## C1 Hf2 N2 Zr1 in I4/mmm, Mo_Zr, site fraction 1/5
LDA results
remark: doubtful: it includes the strain energy of another functional's geometry
substitutional energy: 2.21 eV

## Ge1 Ni1 Pd1 Si1 in Pmc2_1, Pt_Ni, site fraction 1/8
revPBE results
remark: doubtful: it includes the strain energy of another functional's geometry
substitutional energy: -0.28 eV